First-principles data

## alpha-Al<sub>2</sub>O<sub>3</sub> in R-3c, no. 167, complex of aluminum-site lanthanum and aluminum-site lanthanum, charge -1, spin 1/2, about C1 symmetry, nucleus: O with 3 Al at 1.79 to 1.98 Å and 1 La at 2.20 Å, 2.2 Å from the atom with the most spin
HSE06 results
smallest-magnitude principal value of the ¹⁷O hyperfine tensor: -37.9 MHz
¹⁷O principal hyperfine coupling constant (middle by magnitude): -38.4 MHz
largest-magnitude principal value of the ¹⁷O hyperfine tensor: -56.7 MHz
core-polarisation term of the isotropic ¹⁷O HFCC: 3.77 MHz

## baddeleyite-type HfO<sub>2</sub>, complex of hafnium-site niobium and hafnium-site magnesium, charge 0, spin 1/2, about C1 symmetry, nucleus: O with 3 Hf at 2.05 to 2.19 Å, 2.63 Å from the atom with the most spin
HSE06 results
remark: this charge is never the stable one
smallest-magnitude principal value of the ¹⁷O hyperfine tensor: -3.85 MHz
¹⁷O principal hyperfine coupling constant (middle by magnitude): -4.29 MHz
largest-magnitude principal value of the ¹⁷O hyperfine tensor: -37.1 MHz
core-polarisation term of the isotropic ¹⁷O HFCC: 9.16 MHz

## baddeleyite (O<sub>2</sub>Zr), complex of an oxygen self-interstitial and zirconium-site niobium, charge 0, spin 1/2, about C1 symmetry, nucleus: O with 1 O at 2.03 Å and 3 Zr at 2.10 to 2.21 Å, 2.03 Å from the atom with the most spin
HSE06 results
remark: this charge is never the stable one
smallest-magnitude principal value of the ¹⁷O hyperfine tensor: 14.8 MHz
¹⁷O principal hyperfine coupling constant (middle by magnitude): 15.6 MHz
largest-magnitude principal value of the ¹⁷O hyperfine tensor: -187 MHz
core-polarisation term of the isotropic ¹⁷O HFCC: 58.8 MHz

## monoclinic Ga<sub>2</sub>O<sub>3</sub>, complex of gallium-site lithium and oxygen-site fluorine, charge +2, spin 3/2, on the Ga site with 4 O at a mean 1.84 Å and the O site with 4 Ga at a mean 2.01 Å, about Cs symmetry, nucleus: O with 1 Li at 1.89 Å and 2 Ga at 1.89 to 2.02 Å, 2.99 Å from the atom with the most spin, mean of 2 alike
HSE06 results
remark: the ground state is unsure
smallest-magnitude principal value of the ¹⁷O hyperfine tensor: 21.4 MHz
¹⁷O principal hyperfine coupling constant (middle by magnitude): 21.8 MHz
largest-magnitude principal value of the ¹⁷O hyperfine tensor: -104 MHz
core-polarisation term of the isotropic ¹⁷O HFCC: 35.8 MHz

## MgO in Fm-3m, no. 225, complex of magnesium-site scandium and magnesium-site boron, charge +1, spin 1/2, about Cs symmetry, nucleus: O with 6 Mg at 2.09 to 2.12 Å, 2.99 Å from the atom with the most spin
HSE06 results
smallest-magnitude principal value of the ¹⁷O hyperfine tensor: -6.75 MHz
¹⁷O principal hyperfine coupling constant (middle by magnitude): -6.76 MHz
largest-magnitude principal value of the ¹⁷O hyperfine tensor: -7.83 MHz
core-polarisation term of the isotropic ¹⁷O HFCC: -0.14 MHz

## HfO<sub>4</sub>Zr in Pc, no. 7, hafnium-site chromium, polar orthorhombic phase, Hf and Zr in alternate (001) planes, charge 0, spin 1, about C1 symmetry, nucleus: O with 1 Cr at 1.79 Å, 1 Hf at 2.32 Å and 1 Zr at 2.32 Å, 1.79 Å from the atom with the most spin
HSE06 results
smallest-magnitude principal value of the ¹⁷O hyperfine tensor: 7.20 MHz
¹⁷O principal hyperfine coupling constant (middle by magnitude): -10.4 MHz
largest-magnitude principal value of the ¹⁷O hyperfine tensor: 19.0 MHz
core-polarisation term of the isotropic ¹⁷O HFCC: -4.93 MHz

## alpha-quartz SiO2 in P3221, Ge on Si's site next to interstitial Cu, charge +2, spin 1/2, about C1 symmetry, nucleus: O with 2 Si at 1.63 to 1.66 Å, 2.46 Å from the atom with the most spin
HSE06 results
smallest-magnitude principal value of the ¹⁷O hyperfine tensor: -7.95 MHz
¹⁷O principal hyperfine coupling constant (middle by magnitude): -8.05 MHz
largest-magnitude principal value of the ¹⁷O hyperfine tensor: -16.5 MHz
core-polarisation term of the isotropic ¹⁷O HFCC: 1.78 MHz